Computed values

U₂Cr₂C₃ (C2/m) by PBEsol -> bulk modulus K 244 GPa
TiV2O6 (Amm2) by r2SCAN+U -> bulk modulus K 229 GPa
MoRe₄N₃ (P-6m2) by r2SCAN -> bulk modulus K 407 GPa
Ba₃SrGa₃Al₃O₁₂Te (R3c) by r2SCAN -> bulk modulus K 81 GPa
InV7O18 (P-1) by r2SCAN+U -> bulk modulus K 37 GPa
CdGa₂SnP₄ (I-4) by r2SCAN+rVV10 -> bulk modulus K 78 GPa
FeTe₂ (Pa-3) by r2SCAN -> bulk modulus K 36 GPa
SrZn₂Sb₂ (P-3m1) by r2SCAN -> bulk modulus K 48 GPa
Tl₄PbTe₃ (I4/mcm) by r2SCAN+rVV10 -> bulk modulus K 33 GPa
TmCoC₂ (Amm2) by r2SCAN -> bulk modulus K 190 GPa
Zn2P2Se6 (R-3) by r2SCAN+rVV10 -> bulk modulus K 32 GPa
Ti₃Ru₃P₂S (P-6) by r2SCAN+rVV10 -> bulk modulus K 234 GPa
SbSe (P21/m) by r2SCAN+rVV10 -> bulk modulus K 28 GPa
GaGe8As (R3m) by r2SCAN -> bulk modulus K 71 GPa
Sc₄SbTe₃ (Pm-3m) by r2SCAN -> bulk modulus K 69 GPa
NaCa₂Ga₂N₂F (P4/nmm) by r2SCAN -> bulk modulus K 75 GPa
NaCuO (I4/mmm) by r2SCAN+U -> bulk modulus K 53 GPa
ZrNb₇ (Im-3m) by r2SCAN -> bulk modulus K 160 GPa
Ge₄SbPTe₄ (R3m) by r2SCAN -> bulk modulus K 31 GPa
ZnSc7N8 (Fm-3m) by r2SCAN -> bulk modulus K 206 GPa
BiIn₂S₄ (Imma) by r2SCAN+rVV10 -> bulk modulus K 61 GPa
brannerite-type CdV2O6 (C2/m) by r2SCAN+U -> bulk modulus K 87 GPa
Be₂Si₈C₉ (P-4m2) by r2SCAN -> bulk modulus K 225 GPa
RbCdCl₃ (Pnma) by r2SCAN+rVV10 -> bulk modulus K 25 GPa